DFT results

1. clean (0001) surface of cobalt, S atom (in C4H4S; bonded to C, and to 2 Co of the surface) of reacted thiophene (rearranged), at a coverage of 1.19/nm²: r2SCAN+rVV10 (remark: other products may be lower) bond length d(S-C) 1.77 Å, shortest adsorbate–surface S–Co distance 2.18 Å, maximum S–Co bond distance to the substrate 2.25 Å, vertical position with respect to the top non-H surface atom prior to adsorption 1.9 Å
2. H/Ru(0001) (1 ML, fcc hollow), S atom (in CHOS; bonded to C, and to 3 Ru of the surface) of reacted COS (turned into CHOS (with H from the slab, on Ru)), at a coverage of 0.99/nm²: r2SCAN+rVV10 (remark: other products may be lower) bond length d(S-C) 1.88 Å, shortest adsorbate–surface S–Ru distance 2.33 Å, maximum S–Ru bond distance to the substrate 2.52 Å, vertical position with respect to the top non-H surface atom prior to adsorption 1.9 Å
3. clean (111) surface of rhodium, S atom (bonded to 2 C, and to Rh of the surface) of intact adsorbed thiophene, at a coverage of 1.01/nm²: r2SCAN+rVV10 (remark: at best metastable, as a reacted form is lower) bond length d(S-C) 1.80 Å, adsorbate–surface S–Rh bond length 2.26 Å, vertical position with respect to the top non-H surface atom prior to adsorption 2.3 Å
4. pristine GaN (10-10) facet, S atom (in C2H5S; bonded to C, and to Ga of the surface) of reacted EtSH (split into C2H5S (on Ga) and H (on N)), at a coverage of 1.01/nm²: r2SCAN+rVV10 (remark: other products may be lower) bond length d(S-C) 1.83 Å, adsorbate–surface S–Ga bond length 2.23 Å, vertical position with respect to the top non-H surface atom prior to adsorption 2.3 Å
5. bare Si(100), with buckled dimers (p(2×2)), S atom (bonded to C, and to Si of the surface) of intact adsorbed COS, coverage 0.85 per nm²: r2SCAN+rVV10 (remark: partly dissociated, with a bond stretched by over 18%) bond length d(S-C) 1.86 Å, adsorbate–surface S–Si bond length 2.18 Å, vertical position with respect to the top non-H surface atom prior to adsorption 1.8 Å
6. Mo(110)-(2×1) with 0.5 ML of O in threefold hollow sites, S atom (in C6H13S; bonded to C, and to 3 Mo of the surface) of reacted HexSH (split into C6H13S (on Mo) and H (on Mo)), at a coverage of 0.89/nm²: r2SCAN+rVV10 (remark: other products may be lower) bond length d(S-C) 1.85 Å, shortest adsorbate–surface S–Mo distance 2.39 Å, maximum S–Mo bond distance to the substrate 2.48 Å, vertical position with respect to the top non-H surface atom prior to adsorption 0.7 Å
7. bare Cu(111), S atom (bonded to 2 C, and to Cu of the surface) of intact adsorbed thiophene, coverage 1.14 per nm²: r2SCAN+rVV10 bond length d(S-C) 1.73 Å, adsorbate–surface S–Cu bond length 2.42 Å, vertical position with respect to the top non-H surface atom prior to adsorption 2.5 Å